crystal & space group & system & method & remark & electron band mass [mₑ] \\
\hline
monoclinic RbKCuP & P21/m, #11 & - & LDA & - & 0.40 \\
tetragonal K5AgO2Se & P4/mmm, #123 & - & AK13 & - & 1.36 \\
tetragonal GeI4 & I-42m, #121 & at 6 GPa & r2SCAN+D3(BJ) & - & 0.37 \\
orthorhombic BaAu2HfTe4 & I222, #23 & - & r²SCAN & - & 0.68 \\
Al2SSe2 & I41md & - & r²SCAN & - & 0.41 \\
tetragonal AgAlSiTe4 & I-4, #82 & +1.6% uniaxial strain along [001] & LAK & - & 0.56 \\
orthorhombic Al4GaNP4 & Imm2, #44 & - & LDA & - & 0.20 \\
SrCdYTaO6 & F-43m & on the lattice of SrMgYTaO6 & HSE06 & doubtful: two programs disagree under PBEsol & 0.67 \\
BeTe & F-43m & -0.8% biaxial strain in the (111) plane & HSE06 & - & 0.34 \\
orthorhombic Sc2Se2Te & Immm, #71 & +1% biaxial strain in the (001) plane, other dimensions held & r²SCAN & - & 0.64 \\
tetragonal Fr2AsOF5 & I4mm, #107 & - & r2SCAN+D3(BJ) & - & 0.66 \\
cubic Cs2TlAlCl6 & Fm-3m, #225 & +1.5% biaxial strain in the (111) plane, other dimensions held & PBEsol & doubtful & 0.44 \\